crystal	symmetry	system	functional	remark	result
B3 aluminum arsenide	-	P interstitial, charge state -1, free-carrier scattering neglected	HSE06 (partly with r2SCAN force constants) + T-matrix and Boltzmann transport	the same calculation in r2SCAN missed its lab check on dopants that give free carriers; the defect's scattering is probably a little low; from a small supercell, whose images affect the defect strongly	lattice thermal conductivity at 300 K (1e17 defects/cm³) 99.6 W/(m K); lattice thermal conductivity at 300 K (1e18 defects/cm³) 95.2 W/(m K); lattice thermal conductivity at 300 K (1e19 defects/cm³) 70.4 W/(m K); lattice thermal conductivity at 300 K (1e20 defects/cm³) 29.0 W/(m K); lattice thermal conductivity at 300 K (1e21 defects/cm³) 9.37 W/(m K)
(10-10) face of AlN with all outermost Al singly NH2-terminated and all outermost N singly H-terminated	-	reaction N-H* + N-Ti(NH2)3* → (N)2Ti(NH2)2* + NH3 (condensation; following N-H* + TiCl4 → N-TiCl3* + HCl and then N-TiCl3* + NH3 → N-TiCl2(NH2)* + HCl and then N-TiCl2(NH2)* + NH3 → N-TiCl(NH2)2* + HCl and then N-TiCl(NH2)2* + NH3 → N-Ti(NH2)3* + HCl; the grafted Ti is bonded to one NH and one NH2 of the surface), cell area 0.93 nm²	RPBE//r2SCAN+rVV10	not checked against measurements	activation barrier 0.72 eV; reverse barrier (from the adsorbed products) 0.59 eV
Mo(110), with half a layer of O in threefold hollows (2×1), then modified (added F: 3.6 per nm²)	-	recoil ejection of F from the surface, fluorine at the very top of the slab, attached through 3 F–Mo bonds, recoiling perpendicularly outward, 0 K, 1.12 nm² cell	r2SCAN+rVV10 on r2SCAN geometries	the same calculation in r2SCAN missed its lab check on differences between elements' cohesive energies	frozen-atom removal energy (to take neutral F far away with every atom frozen) 5.06 eV
TiAl3	I4/mmm	Be migration by the vacancy mechanism, on Al's site, paired with a vacancy of Al	r2SCAN	not checked against measurements; the host rearranges differently round the pair and the lone vacancy; in the lowest pair an atom of Ti has filled the Al vacancy and left its own site empty	solute-vacancy binding energy (positive if they attract) 0.11 eV